DFT results

With r²SCAN, we obtain for orthorhombic CuSnVS₄ (space group Imma) a density of states at the Fermi energy including spin-orbit interaction of 0.19 per eV per atom.

With r²SCAN, we obtain for tetragonal Ca₂Ag₃GaSn₄ (space group P4̄m2) a density of states at the Fermi energy including spin-orbit interaction of 0.22 per eV per atom.

Calculations on tetragonal CrRuIr₆ (space group P4/mmm) with r²SCAN yield a density of states at the Fermi energy including spin-orbit interaction of 0.71 per eV per atom and a cohesive energy including spin-orbit coupling of 6.12 eV/atom.

With r²SCAN, we obtain for La2YPt2AgIn3 (space group Amm2) a density of states at the Fermi energy including spin-orbit interaction of 0.46 per eV per atom.